Simulation summary

## ScGaP2 in P3m1
RPBE results
hole conductivity effective mass (directional harmonic mean): 0.342 m₀

## BaSrHfTiO6 in P4/nmm, (001) biaxial strain, ε = -1.5%
DFT-PBEsol results
remark: doubtful
hole conductivity effective mass (directional harmonic mean): 1.279 m₀

## BHfN2Cl in I-4m2
DFT-PBEsol results
hole conductivity effective mass (directional harmonic mean): 0.955 m₀
Voigt–Reuss–Hill shear modulus: 31.57 GPa
Hill-averaged Young's modulus: 88.57 GPa
single-crystal elastic constant C11: 181.0 GPa
single-crystal elastic constant C12: 151.2 GPa

## Sc2AlBN4 in Pm, at the lattice parameters of Ga2AlBN4
DFT-PBEsol results
remark: doubtful
hole conductivity effective mass (directional harmonic mean): 1.457 m₀

## ZrSiC2 in P63mc, -2.4% biaxial strain in the (0001) plane
DFT-PBE results
hole conductivity effective mass (directional harmonic mean): 0.581 m₀

## SnSi9 in I-4m2
DFT (LDA) results
remark: doubtful: the gap is so narrow that the bands may be inverted
hole conductivity effective mass (directional harmonic mean): 0.203 m₀

## GeSi5C6 in P31m, (10-10) biaxial strain, ε = -0.5%
GFN1-xTB (tight binding) results
hole conductivity effective mass (directional harmonic mean): 1.011 m₀
total energy per atom referenced to zero strain: 0.804 meV atom⁻¹
mean biaxial stress (tension positive): -2.259 GPa

## Na4FeO3 in Cc, +2% uniaxial strain along [001], other dimensions held
DFT-PBEsol results
remark: doubtful
hole conductivity effective mass (directional harmonic mean): 2.244 m₀

## Na3AgH4O4 in Cm, -0.75% [010] uniaxial strain
DFT-PBEsol results
remark: doubtful
hole conductivity effective mass (directional harmonic mean): 2.646 m₀

## In2Ga3P3As2 in Cm
DFT-PBE results
hole conductivity effective mass (directional harmonic mean): 0.089 m₀
Voigt–Reuss–Hill shear modulus: 37.53 GPa
Hill-averaged Young's modulus: 93.66 GPa
isotropic Poisson ratio (VRH): 0.248
Vickers hardness (empirical model): 5.667 GPa

## ordered GaTe0.25Se0.75 in P3m1, -1.2% [11-20] uniaxial strain
PBE+D3(BJ) results
remark: doubtful
hole conductivity effective mass (directional harmonic mean): 0.213 m₀

## NbS2Cl2 in C2/m, -3.6% [001] uniaxial strain
DFT-r2SCAN results
hole conductivity effective mass (directional harmonic mean): 1.942 m₀

## Li2BaMgP2O8 in P-3
revPBE+D3(BJ) results
remark: doubtful
hole conductivity effective mass (directional harmonic mean): 3.177 m₀

## PbGeO2 in Cm
DFT (LDA) results
remark: doubtful
hole conductivity effective mass (directional harmonic mean): 0.536 m₀

## Sc2O3 in R-3c, at the lattice parameters of Y2O3
DFT-PBEsol results
hole conductivity effective mass (directional harmonic mean): 1.078 m₀

## spinel Mg2GeO4
MS2 results
hole conductivity effective mass (directional harmonic mean): 0.880 m₀

## wurtzite GaP in P63mc
DFT-PBEsol results
hole conductivity effective mass (directional harmonic mean): 0.244 m₀
measured: GaP (F-43m): hole mass = 0.67 m_e (300 K)

## ScCu2InO4 in P2/m, (001) biaxial strain, ε = -1%
mBJ results
remark: doubtful
hole conductivity effective mass (directional harmonic mean): 4.746 m₀

## YGaO3 in R-3c
DFT-PBE results
hole conductivity effective mass (directional harmonic mean): 1.186 m₀

## TaNbV2O10 in Pm, under 5 GPa
DFT-PBE results
hole conductivity effective mass (directional harmonic mean): 2.546 m₀

## In2GaAlP4 in P-4m2, (001) biaxial strain, ε = -1%
DFT (LDA) results
hole conductivity effective mass (directional harmonic mean): 0.198 m₀

## TlBiSe2 in R-3m
LAK results
hole conductivity effective mass (directional harmonic mean): 0.293 m₀

## ordered WS0.75Se1.25 in Pm
r2SCAN+rVV10 results
hole conductivity effective mass (directional harmonic mean): 0.701 m₀

## LiInS2 in R3m
optB88-vdW results
hole conductivity effective mass (directional harmonic mean): 0.769 m₀